formula	case	functional	remark	result
H/CoSi2(111) adlayer system with atomic H on the Si termination	A = 1.12 nm²	r²SCAN+rVV10//rev-vdW-DF2	not checked against measurements	average formation energy per adsorbate at a coverage of 0.9 nm⁻², relative to gas-phase H2 -0.51 eV; average formation energy per adsorbate at a coverage of 2.7 nm⁻², relative to gas-phase H2 -0.56 eV; average formation energy per adsorbate at a coverage of 5.4 nm⁻², relative to gas-phase H2 -0.51 eV; average formation energy per adsorbate at a coverage of 10.8 nm⁻², relative to gas-phase H2 -0.43 eV; average formation energy per adsorbate at a coverage of 13.5 nm⁻², relative to gas-phase H2 -0.40 eV; average formation energy per adsorbate at a coverage of 16.1 nm⁻², relative to gas-phase H2 -0.32 eV
OH-covered Al-terminated Al3Ti(110)	A = 1.4 nm²	optB88-vdW//rev-vdW-DF2	not checked against measurements; lies above a mixture of thinner and denser layers in rev-vdW-DF2	mean formation energy per adsorbate at 2.1 per nm², against H2O(g) and H2(g) -1.41 eV; mean formation energy per adsorbate at 4.3 per nm², against H2O(g) and H2(g) -1.41 eV
an adlayer of atomic Si on Si-terminated NiSi2(111)	1.15 nm² cell	r²SCAN+rVV10//rev-vdW-DF2	not checked against measurements; at best metastable in rev-vdW-DF2	mean formation energy per adsorbate at 16.5 per nm², against SiH4(g) and H2(g) 0.16 eV
Cp adlayer on Si-terminated TaSi2(10-12)	A = 2.04 nm²	r²SCAN+rVV10//rev-vdW-DF2	not checked against measurements	mean formation energy per adsorbate at 0.5 per nm², against CH4(g) and H2(g) 5.80 eV; mean formation energy per adsorbate at 1.0 per nm², against CH4(g) and H2(g) 5.83 eV; mean formation energy per adsorbate at 1.5 per nm², against CH4(g) and H2(g) 5.96 eV; mean formation energy per adsorbate at 2.0 per nm², against CH4(g) and H2(g) 6.07 eV; mean formation energy per adsorbate at 2.9 per nm², against CH4(g) and H2(g) 6.16 eV; mean formation energy per adsorbate at 3.4 per nm², against CH4(g) and H2(g) 6.24 eV
an adlayer of atomic Br on Mo/Si-terminated tetragonal MoSi2(110)	1.25 nm² cell	RPBE//rev-vdW-DF2	not checked against measurements	average formation energy per adsorbate at a coverage of 0.8 nm⁻², relative to gas-phase Br2 -1.68 eV; average formation energy per adsorbate at a coverage of 3.2 nm⁻², relative to gas-phase Br2 -1.55 eV; average formation energy per adsorbate at a coverage of 5.6 nm⁻², relative to gas-phase Br2 -1.48 eV; average formation energy per adsorbate at a coverage of 6.4 nm⁻², relative to gas-phase Br2 -1.34 eV; average formation energy per adsorbate at a coverage of 7.2 nm⁻², relative to gas-phase Br2 -1.20 eV
Rh(211) surface with a 2,4-pentanedionate adlayer	1.07 nm² cell, acac: acetylacetonate	RPBE//rev-vdW-DF2	not checked against measurements; a forced packing, past saturation	adlayer formation energy per adsorbate at 5.6 nm⁻², from CH4(g), H2O(g) and H2(g) 8.55 eV
an adlayer of atomic P on Pt(111)	1.29 nm² cell	RPBE//rev-vdW-DF2	the surface itself rearranges; may be far too high, as forms that rebuild the surface were set aside	mean formation energy per adsorbate at 14.8 per nm², against PH3(g) and H2(g) -0.40 eV
atomic Ir overlayer on Si-terminated IrSi(011), with axes b < a < c	A = 1.57 nm²	rev-vdW-DF2	not checked against measurements	mean formation energy per adsorbate at 0.6 per nm², against Ir(s) 1.20 eV; mean formation energy per adsorbate at 17.8 per nm², against Ir(s) 0.50 eV; mean formation energy per adsorbate at 19.1 per nm², against Ir(s) 0.51 eV
adlayer of Cp on Sc/Si-terminated ScSi(010) (axes c < a < b)	A = 1.16 nm²	RPBE//rev-vdW-DF2	not checked against measurements	mean formation energy per adsorbate at 0.9 per nm², against CH4(g) and H2(g) 5.32 eV; mean formation energy per adsorbate at 1.7 per nm², against CH4(g) and H2(g) 5.34 eV; mean formation energy per adsorbate at 2.6 per nm², against CH4(g) and H2(g) 5.64 eV; mean formation energy per adsorbate at 3.4 per nm², against CH4(g) and H2(g) 5.81 eV; mean formation energy per adsorbate at 4.3 per nm², against CH4(g) and H2(g) 6.39 eV; mean formation energy per adsorbate at 5.2 per nm², against CH4(g) and H2(g) 6.78 eV
an adlayer of CHC on W(110)	1.14 nm² cell	r²SCAN+rVV10//rev-vdW-DF2	-	mean formation energy per adsorbate at 6.1 per nm², against CH4(g) and H2(g) 1.09 eV; mean formation energy per adsorbate at 7.0 per nm², against CH4(g) and H2(g) 1.20 eV
an adlayer of Me-amd on Al-terminated RuAl(100)	1.61 nm² cell, Me-amd: N,N'-dimethylacetamidinate	r²SCAN+rVV10//rev-vdW-DF2	not checked against measurements; at best metastable in rev-vdW-DF2; a forced packing, past saturation	adlayer formation energy per adsorbate at 5.0 nm⁻², from CH4(g), NH3(g) and H2(g) 4.25 eV
NH2 adsorbed on Ru(10-15)	A = 1.35 nm²	r²SCAN+rVV10//rev-vdW-DF2	-	mean formation energy per adsorbate at 0.7 per nm², against NH3(g) and H2(g) -1.37 eV; mean formation energy per adsorbate at 3.0 per nm², against NH3(g) and H2(g) -1.33 eV; mean formation energy per adsorbate at 5.9 per nm², against NH3(g) and H2(g) -1.05 eV; mean formation energy per adsorbate at 8.9 per nm², against NH3(g) and H2(g) -0.83 eV; mean formation energy per adsorbate at 10.3 per nm², against NH3(g) and H2(g) -0.70 eV; mean formation energy per adsorbate at 11.8 per nm², against NH3(g) and H2(g) -0.55 eV
atomic H adlayer on N/Ti-terminated TiN(100)	A = 1.07 nm²	r²SCAN+rVV10//rev-vdW-DF2	not checked against measurements	average formation energy per adsorbate at a coverage of 0.9 nm⁻², relative to gas-phase H2 0.09 eV; average formation energy per adsorbate at a coverage of 3.7 nm⁻², relative to gas-phase H2 0.25 eV; average formation energy per adsorbate at a coverage of 5.6 nm⁻², relative to gas-phase H2 0.27 eV; average formation energy per adsorbate at a coverage of 9.3 nm⁻², relative to gas-phase H2 0.28 eV; average formation energy per adsorbate at a coverage of 11.2 nm⁻², relative to gas-phase H2 0.33 eV
an adlayer of CN on N-terminated ε-TaN(10-11)	1.12 nm² cell	r²SCAN+rVV10//rev-vdW-DF2	not checked against measurements; the surface itself rearranges; a forced packing, past saturation	adlayer formation energy per adsorbate at 12.5 nm⁻², from CH4(g), NH3(g) and H2(g) 3.09 eV
an adlayer of CN on Si-terminated ZrSi2(021) (axes c < a < b)	0.92 nm² cell	RPBE//rev-vdW-DF2	not checked against measurements; the surface itself rearranges; lies above a mixture of thinner and denser layers in rev-vdW-DF2	adlayer formation energy per adsorbate at 7.6 nm⁻², from CH4(g), NH3(g) and H2(g) 2.94 eV; adlayer formation energy per adsorbate at 9.8 nm⁻², from CH4(g), NH3(g) and H2(g) 3.04 eV
an adlayer of atomic Mo on Mo(111)	1.2 nm² cell	optB88-vdW//rev-vdW-DF2	not checked against measurements; lies above a mixture of thinner and denser layers in rev-vdW-DF2	mean formation energy per adsorbate at 3.3 per nm², against Mo(s) 0.13 eV; mean formation energy per adsorbate at 7.5 per nm², against Mo(s) 0.05 eV; mean formation energy per adsorbate at 9.2 per nm², against Mo(s) 0.13 eV; mean formation energy per adsorbate at 11.6 per nm², against Mo(s) 0.03 eV; mean formation energy per adsorbate at 13.3 per nm², against Mo(s) 0.05 eV
an adlayer of atomic H on Al/Ni-terminated NiAl(110)	0.94 nm² cell	optB88-vdW//rev-vdW-DF2	not checked against measurements; the surface itself rearranges	average formation energy per adsorbate at a coverage of 21.3 nm⁻², relative to gas-phase H2 0.04 eV; average formation energy per adsorbate at a coverage of 23.4 nm⁻², relative to gas-phase H2 0.08 eV
Me-amd adlayer on Co(0001)	1.33 nm² cell, Me-amd: N,N'-dimethylacetamidinate	r²SCAN+rVV10//rev-vdW-DF2	not checked against measurements; its magnetic state may differ from rev-vdW-DF2's	adlayer formation energy per adsorbate at 2.3 nm⁻², from CH4(g), NH3(g) and H2(g) 3.60 eV; adlayer formation energy per adsorbate at 3.0 nm⁻², from CH4(g), NH3(g) and H2(g) 3.66 eV; adlayer formation energy per adsorbate at 3.8 nm⁻², from CH4(g), NH3(g) and H2(g) 3.92 eV
Me-amd/Al3Sc(111) (Al/Sc-terminated)	2.03 nm² cell, Me-amd: N,N'-dimethylacetamidinate	RPBE//rev-vdW-DF2	not checked against measurements	adlayer formation energy per adsorbate at 3.4 nm⁻², from CH4(g), NH3(g) and H2(g) 5.49 eV; adlayer formation energy per adsorbate at 3.9 nm⁻², from CH4(g), NH3(g) and H2(g) 5.99 eV
F/Mo5Si3(110) adlayer system with atomic F on the Si termination	A = 1.01 nm²	RPBE//rev-vdW-DF2	not checked against measurements; the surface itself rearranges; may be far too high, as forms that rebuild the surface were set aside	average formation energy per adsorbate at a coverage of 16.9 nm⁻², relative to gas-phase F2 -3.14 eV
an adlayer of Me-amd on Ni-terminated δ-Ni2Si(100) (axes b < a < c)	1.57 nm² cell, Me-amd: N,N'-dimethylacetamidinate	r²SCAN+rVV10//rev-vdW-DF2	not checked against measurements; the surface itself rearranges; a forced packing, past saturation	adlayer formation energy per adsorbate at 4.5 nm⁻², from CH4(g), NH3(g) and H2(g) 4.43 eV; adlayer formation energy per adsorbate at 5.1 nm⁻², from CH4(g), NH3(g) and H2(g) 5.16 eV
CH3C adsorbed on Al/Rh-terminated RhAl(110)	A = 1.01 nm²	RPBE//rev-vdW-DF2	not checked against measurements	mean formation energy per adsorbate at 1.0 per nm², against CH4(g) and H2(g) 2.78 eV; mean formation energy per adsorbate at 2.0 per nm², against CH4(g) and H2(g) 2.82 eV; mean formation energy per adsorbate at 4.0 per nm², against CH4(g) and H2(g) 3.08 eV; mean formation energy per adsorbate at 4.9 per nm², against CH4(g) and H2(g) 3.13 eV; mean formation energy per adsorbate at 5.9 per nm², against CH4(g) and H2(g) 3.22 eV; mean formation energy per adsorbate at 6.9 per nm², against CH4(g) and H2(g) 3.30 eV
an adlayer of CH on Cu(111)	0.9 nm² cell	RPBE//rev-vdW-DF2	the surface itself rearranges	mean formation energy per adsorbate at 6.7 per nm², against CH4(g) and H2(g) 2.83 eV; mean formation energy per adsorbate at 10.0 per nm², against CH4(g) and H2(g) 2.99 eV
N/RuSi(110) with mixed Ru/Si termination (CsCl-type)	A = 0.97 nm²	RPBE//rev-vdW-DF2	not checked against measurements; the surface itself rearranges; lies above a mixture of thinner and denser layers in rev-vdW-DF2	average formation energy per adsorbate at a coverage of 10.3 nm⁻², relative to gas-phase N2 0.51 eV; average formation energy per adsorbate at a coverage of 13.4 nm⁻², relative to gas-phase N2 0.60 eV